Computed values

* rutile tin(IV) oxide (space group P4₂/mnm, #136), K at an interstitial site (Kᵢ): DFT-r2SCAN distance from the K atom to its nearest neighbour, O (charge +1) 2.25 Å
* indium gallium zinc oxide (ZnInGaO4) (space group R3m), K-for-Zn substitution: DD-RSH-CAM distance from the K atom to its nearest neighbour, O (charge +1) 2.33 Å, displacement of the K atom from the lattice site (charge +1) 1.00 Å, distance from the K atom to its nearest neighbour, O (charge 0) 2.30 Å, displacement of the K atom from the lattice site (charge 0) 0.12 Å, distance from the K atom to its nearest neighbour, O (charge -1) 2.29 Å, displacement of the K atom from the lattice site (charge -1) 0.10 Å
* hafnium dioxide (space group Pca2₁, #29), K at an interstitial site (Kᵢ): DD-RSH-CAM distance from the K atom to its nearest neighbour, O (charge +1) 2.26 Å, distance from the K atom to its nearest neighbour, O (charge 0) 2.27 Å
* B-Ta2O5 (space group C2/c), K on Ta's site: DFT-r2SCAN (remark: this charge state isn't settled) distance from the K atom to its nearest neighbour, O (charge +4) 2.51 Å, displacement of the K atom from the lattice site (charge +4) 0.98 Å, distance from the K atom to its nearest neighbour, O (charge +1) 2.45 Å, displacement of the K atom from the lattice site (charge +1) 1.26 Å, distance from the K atom to its nearest neighbour, O (charge -1) 2.45 Å, displacement of the K atom from the lattice site (charge -1) 0.99 Å
* alpha-aluminium oxide, K at an interstitial site (Kᵢ): DFT-r2SCAN distance from the K atom to its nearest neighbour, O (charge +1) 2.17 Å, distance from the K atom to its nearest neighbour, O (charge 0) 2.22 Å
* wurtzite ZnO (space group P63mc), interstitial K: DFT-HSE06 distance from the K atom to its nearest neighbour, O (charge +1) 2.25 Å
* orthorhombic molybdic oxide, K at an interstitial site (Kᵢ): r²SCAN+rVV10 distance from the K atom to its nearest neighbour, O (charge +1) 2.24 Å
* ZrSiO4 (space group I41/amd), interstitial K: DFT-HSE06 (remark: this charge state isn't settled) distance from the K atom to its nearest neighbour, O (charge +1) 2.24 Å, distance from the K atom to its nearest neighbour, O (charge -1) 2.19 Å
* zirconium oxide (space group Pca2₁, #29), K at an interstitial site (Kᵢ): DD-RSH-CAM (remark: this charge state isn't settled) distance from the K atom to its nearest neighbour, O (charge -1) 2.28 Å, distance from the K atom to its nearest neighbour, O (charge -3) 2.37 Å
* zircon-type hafnium(IV) silicate, K at an interstitial site (Kᵢ): DFT-HSE06 (remark: this charge state isn't settled) distance from the K atom to its nearest neighbour, O (charge -1) 2.18 Å